Ra2YBiO6 (Fm-3m); r²SCAN; volume 16.4 A^3/atom
K2CoPdF6 (P4/mmm); r2SCAN linear response, Monte Carlo; AFM transition temperature T_N from linear-response J_ij 546 K
MgScV2O6 (P1); r2SCAN+U; formation energy per atom -2.95 eV per atom
calcium sulfate (P6_222); GGA-PBE; computed energy band gap 5.67 eV
BiCd2VO6 (Cmc2_1); r²SCAN; volume 14.0 A^3/atom
BeSiO3 (P42/ncm); HSE; magnetic moment per atom 0.00 μB per atom
Ti3VO8 (C222); r²SCAN; formation energy per atom -3.12 eV per atom
CeRhCu (Pnma); r²SCAN (remark: the magnetic order is undecided); magnetic moment per atom 0.12 μB per atom